Computed values

DFT-LDA run on ordered Hf0.5Zr0.5O2 (P-4m2, no. 115), +0.75% equibiaxial strain in (001) (remark: without LO-TO splitting) finished: highest phonon wavenumber at q = 0 (without LO–TO splitting) = 668 1/cm
PET-MAD-S 1.6 (machine-learned potential) run on Al4Sr (I4/mmm, no. 139) (remark: without LO-TO splitting) finished: highest phonon wavenumber at q = 0 (without LO–TO splitting) = 356 1/cm
SevenNet-l3i5 (machine-learned potential) run on SiCO4 (C2, no. 5) (remark: without LO-TO splitting) finished: highest phonon wavenumber at q = 0 (without LO–TO splitting) = 1756 1/cm
PET-OMat-S (machine-learned potential) run on WAlN2 (P-3m1, no. 164) (remark: without LO-TO splitting) finished: highest phonon wavenumber at q = 0 (without LO–TO splitting) = 701 1/cm